Calculated properties

Rb3NaTl2Cl6 (C2/m) was studied in r2SCAN+rVV10, where its band center ε_3p − E_VBM of occupied Cl states equals -1.52 eV.
Within r2SCAN, Au2NbVS4 (P-6m2) is found to have a largest on-site spin moment (sphere-integrated) of 1.03 Bohr magnetons.
Within r2SCAN, orthorhombic Ga4In9Sc11 (Cmmm, No. 65) is found to have a minimum Sc–Ga interatomic distance of 2.81 angstrom, a minimum In–Ga interatomic distance of 2.89 angstrom and a minimum Sc–In interatomic distance of 3.04 angstrom.
hexagonal La2O9Si3 (P6_3/m, No. 176) was studied in r2SCAN, where its average QTAIM atomic volume of La equals 19.6 Å3, its average QTAIM atomic volume of Si equals 2.8 Å3 and its average QTAIM atomic volume of O equals 16.8 Å3.